Ca3Cu3(PO4)4 in P21/c by r2SCAN shifted to the HSE06 gap => n(0) 1.69, electronic part of the relative permittivity (ε_el) 2.86, real refractive index (589 nm) 1.72, static electronic birefringence 0.089, Δn(589 nm) 0.103, ν_d 35
C₇H₆AuCl₃N₂ in Cc by r2SCAN+rVV10 => m_e* (DOS) 4.4 mₑ, effective density of states at the conduction band edge at room temperature 2.3e+20 per cm³, ΔE to next CB 0.00 eV, m_h 6.3 mₑ, hole density-of-states effective mass 5.6 mₑ, hole effective density of states (Nv) at room temperature 3.3e+20 per cm³
BaLaAgSi₃ in Fmmm by r2SCAN => E_f -0.60 eV/atom
SrYGa₃ in Cmcm by r2SCAN => EFG V_zz (Sr) -0.61 ×10²¹ V/m², EFG asymmetry parameter η at the Sr site 0.44, abs(C_Q) for Sr 4.46 MHz, Sr NQR frequency ν_NQR (highest line) 0.732 MHz, EFG V_zz (Y) -1.74 ×10²¹ V/m², EFG asymmetry parameter η at the Y site 0.62